r²SCAN gives the C-N pair (C_B–N_B) in hexagonal boron nitride (at the measured lattice, charge 0, C1 symmetry, atom: the defect's N, with 2 N as neighbours) a bond angle N-N-N of 114 degrees.